DFT results

crystal; symmetry; expt.; theory; formation energy [eV per atom]
Li2TiTeO6; Pnn2; -; DFT-HSE06; -2.06
Zr2SiAs3; P-4m2, No. 115; -; DFT-r2SCAN; -0.90
Tl2AgCuS2; P21/c; -; DFT-r2SCAN; -0.29
Mg2PbBi2; P-3m1; -; r2SCAN+rVV10; -0.22
Ti-Au-Cd compound TiAuCd3; P4/nmm, No. 129; -; r2SCAN+rVV10; -0.18
LaTe2 (lanthanum ditelluride); P21/c, No. 14; -; DFT-r2SCAN; -1.63
lithium osmium silicide Li2OsSi; R-3m, No. 166; -; DFT-r2SCAN; -0.26
Lu-Sc-Pd compound LuScPd2; Fm-3m, No. 225; -; DFT-PBEsol; -0.89
cesium lead antimonide CsPbSb; Cmc21, No. 36; -; r2SCAN+rVV10; -0.47
Na3SbO4 (trisodium antimonate); P2/c, No. 13; Na3SbO4 (phase not stated): formation enthalpy -352 kcal/mol, or -1.91 eV/atom (298 K); r2SCAN+rVV10; -1.88
tantalum molybdenum sulfide Ta2MoS6; P3m1, No. 156; -; rev-vdW-DF2; -1.04
niobium iron silicide Nb4FeSi; P4/mcc, No. 124; -; DFT-r2SCAN; -0.26